Computed values

| compound | functional | remark | result |
|---|---|---|---|
| R-3m PdCoO2(01-12) on P63mc GaN(0001)A | r2SCAN+rVV10 | this method failed a lab check: work of separation | work per unit area to separate the interface into two free surfaces 1.99 J/m^2 |
| C2/m TaSb₂(001)/Pm3̄m HfRu(110) interface | r2SCAN+rVV10 | - | work per unit area to separate the interface into two free surfaces 3.57 J/m^2; shortest interatomic distance across the interface 2.53 angstrom; work function of TaSb₂ minus that of HfRu -0.684 eV |
| F4̄3m InP(100)/I4/m Ba₂CaWO₆(001) interface, coincidence cell 2 | r2SCAN+rVV10 | - | work per unit area to separate the interface into two free surfaces 1.25 J/m^2; shortest interatomic distance across the interface 2.10 angstrom; dipole-induced potential shift at the interface 2.19 eV |
| P6₃/mmc Ti(101̄0)/I4/mcm BaTe₂(100) interface | r2SCAN+rVV10 | this method failed a lab check: work of separation | work per unit area to separate the interface into two free surfaces 2.48 J/m^2 |
| Cmc2₁ Al₄CO₄(110)/Fddd Ag₂SO₄(001), coincidence cell 2 | r2SCAN+rVV10 with HSE06 band edges | - | VBO (Al₄CO₄ − Ag₂SO₄) 0.153 eV; CBO (Al₄CO₄ − Ag₂SO₄) 2.20 eV |
| Pn3̄m Cu₂O(110)/Fd3̄m La₂Hf₂O₇(110) interface | r2SCAN+rVV10 | - | work per unit area to separate the interface into two free surfaces 1.33 J/m^2; shortest interatomic distance across the interface 1.80 angstrom; dipole-induced potential shift at the interface 1.45 eV |
| Fm3̄m Ar(100)/Cmcm InPO₄(011) | r2SCAN+rVV10 with HSE06 band edges | - | VBO (Ar − InPO₄) -2.24 eV; CBO (Ar − InPO₄) 3.64 eV |
| Cmce Bi2TeO6(110) on Pnma BaI2(001) | r2SCAN+rVV10 with HSE06 band edges | - | VBO (Bi₂TeO₆ − BaI₂) -1.26 eV; CBO (Bi₂TeO₆ − BaI₂) -2.19 eV |
| P6/mmm ThNi2(10-11) on Fm-3m MgS(100) | r2SCAN+rVV10 | - | shortest interatomic distance across the interface 2.38 angstrom; dipole-induced potential shift at the interface 0.196 eV |
| I4₁/a SrMoO₄(001)/I4₁/a CaMoO₄(001) interface | r2SCAN+rVV10 | - | work per unit area to separate the interface into two free surfaces 1.39 J/m^2; shortest interatomic distance across the interface 2.43 angstrom; dipole-induced potential shift at the interface -0.387 eV |
| Mg3Nb on amorphous HfO2 | r2SCAN meta-GGA | a learned potential made the glass; this method failed a lab check: effective work function on HfO₂ | effective work function 3.29 eV |
| Fd3̄m Si(110)/R3̄m RbSmO₂(101̄4) interface | r2SCAN+rVV10 | - | work per unit area to separate the interface into two free surfaces 1.18 J/m^2; shortest interatomic distance across the interface 1.65 angstrom; dipole-induced potential shift at the interface 3.48 eV |
| Pm3̄m TmMg(100)/Pnma NiSi(001) interface | r2SCAN+rVV10 | - | work per unit area to separate the interface into two free surfaces 3.73 J/m^2; shortest interatomic distance across the interface 2.61 angstrom; work function of TmMg minus that of NiSi -1.64 eV |
| Mg(OH)₂/PbI₂ bilayer | r2SCAN+rVV10 | - | E_b 9.75 meV/Å²; interlayer spacing 2.54 angstrom; interface dipole (ID) -0.0945 eV |
| P3̄m1 TiTe₂(0001)/Cmcm V₂B₃(111) interface | r2SCAN+rVV10 | - | work per unit area to separate the interface into two free surfaces 0.886 J/m^2; shortest interatomic distance across the interface 2.28 angstrom; work function of TiTe₂ minus that of V₂B₃ 0.0907 eV |
| F4̄3m YPtSb(110)/Fm3̄m NaI(100) | r2SCAN+rVV10 with HSE06 band edges | - | VBO (YPtSb − NaI) 3.77 eV; CBO (YPtSb − NaI) -0.0517 eV |
| Fm3̄m LiBr(100)/I4/mcm Ba₃TiS₅(001) interface | r2SCAN+rVV10 | - | work per unit area to separate the interface into two free surfaces 0.421 J/m^2; shortest interatomic distance across the interface 2.24 angstrom; dipole-induced potential shift at the interface 0.343 eV |
| MoS2 on GaSe | r2SCAN+rVV10 with HSE06 band edges | - | CBO (MoS₂ − GaSe) -0.788 eV |
| I4/mcm Zr2Ni(110) on I4/mmm Sr2ZnN2(001), fit 3 | r2SCAN+rVV10 | this method failed a lab check: work of separation | work per unit area to separate the interface into two free surfaces 2.11 J/m^2 |
| I4/mcm SrS₂(100)/P4mm BaTiO₃(100) interface, coincidence cell 2 | r2SCAN+rVV10 | - | work per unit area to separate the interface into two free surfaces 1.10 J/m^2; shortest interatomic distance across the interface 2.45 angstrom; dipole-induced potential shift at the interface 0.577 eV |
| P6̄m2 TaN(112̄0)/P6₃/mmc AgCoO₂(0001) interface | r2SCAN+rVV10 | - | shortest interatomic distance across the interface 2.77 angstrom; dipole-induced potential shift at the interface 0.686 eV |
| P63/m Ti3Se4(10-10) on Pmc21 ScAlN2(110) [wurtzite (10-10)] | r2SCAN+rVV10 | this method failed a lab check: work of separation | work per unit area to separate the interface into two free surfaces 1.94 J/m^2 |
| Fm3̄m Cu(111)/P2₁2₁2₁ As₂O₅(101) interface | r2SCAN+rVV10 | this method failed a lab check: work of separation | work per unit area to separate the interface into two free surfaces 1.41 J/m^2 |
| Fm3̄m Al(100)/Fm3̄m LaSb(100) interface | r2SCAN+rVV10 | - | work per unit area to separate the interface into two free surfaces 1.07 J/m^2; shortest interatomic distance across the interface 2.83 angstrom; work function of Al minus that of LaSb 0.523 eV |
| I4/mcm TlInTe₂(110)/P6₃mc CdS(101̄0) | r2SCAN+rVV10 with HSE06 band edges | - | VBO (TlInTe₂ − CdS) 1.50 eV; CBO (TlInTe₂ − CdS) 0.224 eV |
| HfO₂–La₃Si interface | r2SCAN meta-GGA | a learned potential made the glass; this method failed a lab check: effective work function on HfO₂ | effective work function 3.24 eV |
| Fm-3m Ni(111) on F-43m BP(111)B | r2SCAN+rVV10 | - | shortest interatomic distance across the interface 1.92 angstrom; dipole-induced potential shift at the interface 0.354 eV |
| Amm2 BaTiO₃(100)/Pm3̄m KHgF₃(100) interface | r2SCAN+rVV10 | - | work per unit area to separate the interface into two free surfaces 1.50 J/m^2; shortest interatomic distance across the interface 1.89 angstrom; dipole-induced potential shift at the interface 0.427 eV |
| Cr3Ge on SiGe(001) | r2SCAN with HSE06 band edges | - | n-type barrier height 0.679 eV; p-type barrier height 0.355 eV |
| Fm3̄m ZrN(100)/F4̄3m InP(110) interface | r2SCAN+rVV10 | this method failed a lab check: work of separation | work per unit area to separate the interface into two free surfaces 1.26 J/m^2 |
| Pm3̄m Sc₃InN(110) contact to P31c Si₃N₄(101̄0) | r2SCAN+rVV10 with HSE06 band edges | this method failed a lab check: a barrier's change between two metals on one substrate | n-type barrier height 3.49 eV; p-type barrier height 2.66 eV |
| HfSiO₄–NbSi interface | r2SCAN with HSE06 band edges | a learned potential made the glass; doubtful | p-type barrier height 4.54 eV |